Q: What does PBE give for tetragonal Y2PtAuZn2 [P4mm] (2/2 superlattice) (remark: doubtful: it includes the strain energy of another functional's geometry)?
A: The heat of formation is -0.7 eV/atom.

Task: estimate the PBEsol result for monoclinic TiNbRe2 [C2/m].
Answer: heat of formation -0.3 eV/atom

Q: What does PBEsol give for cubic CaZrIr4 [F-43m] (1/1 superlattice)?
A: The density is 14.71 g/cm³, the average nearest-neighbor distance ⟨d_NN⟩ is 2.768 angstrom, the unit cell dimension a is 7.407 angstrom, the average nearest-neighbor distance around Ca (CN = 16) is 3.105 angstrom and the average nearest-neighbor distance around Zr (CN = 16) is 3.105 angstrom.

Task: estimate the rev-vdW-DF2 result for a two-dimensional crystal of GeSb2Se4 (bilayer, 180° twist, Se above subsurface Se) (remark: doubtful).
Answer: electron work function 5.8 eV

Task: estimate the revTPSS result for a two-dimensional crystal of C (parallel-stacked bilayer, C on top of C).
Answer: theoretical bandgap energy 0.0 eV

Q: What does PET-OMat-S (machine-learned potential) give for orthorhombic HfGeSi [F222]?
A: The mean atomic volume is 17 Å^3/atom.

Task: estimate the PBE result for monoclinic RuPtNi2Si4 [Pm] (1/1 superlattice).
Answer: heat of formation -0.6 eV/atom

Q: What does PBEsol give for tetragonal CsNaAu2 [P4/mmm]?
A: The average DOS within approximately ±0.4 eV of the Fermi level is 0.091 states/eV per atom.

Q: What does PBE give for TiZrN2 [C2/m]?
A: The mean atomic volume is 11 Å^3/atom.

Q: What does PET-OMat-S (machine-learned potential) give for monoclinic Hf2NbNiSi4 [Pm]?
A: The mean atomic volume is 16 Å^3/atom.

Q: What does PBEsol give for Cd2SSe [P3m1]?
A: The unit cell dimension a is 4.215 angstrom, the length of lattice vector c is 6.884 angstrom, the density is 5.265 g/cm³, the average nearest-neighbor distance ⟨d_NN⟩ is 2.555 angstrom and the average nearest-neighbor distance around Se (CN = 4) is 2.620 angstrom.

Q: What does rev-vdW-DF2 give for a two-dimensional crystal of CoI2 (parallel-stacked bilayer, I on top of I)?
A: The total magnetic moment per atom is 0.3 μB/atom.